Task: estimate the RPBE ΔSCF on r²SCAN+rVV10 geometries result for a Nb atom (bonded to 5 Cl, and to O of the surface) of intact adsorbed NbCl5 on (111) surface of iridium with 25% of its fcc hollows occupied by oxygen in a 2×2 superstructure (0.98 nm⁻² coverage) (remark: its lab check passed, but had no case like this; partly dissociated, with a bond stretched by over 18%; its calibration, in a metal, may not carry over; at best metastable, as a reacted form is lower; a bond of the surface opens; less sure for a transition metal in a compound).
Answer: Nb 3d5/2 binding energy (referenced to the Fermi level, calibrated to one measured line) 205.16 eV